{"formula": "C4Ti7V", "sg": "R3m, rhombohedral", "case": "neutral missing Ti atom (Va(Ti)) (site 1 of 3), 24 atoms/cell", "xc": "optB88-vdW", "mean density of states in a window of roughly ±0.4 eV centred on E_F [states/eV per atom]": 0.715}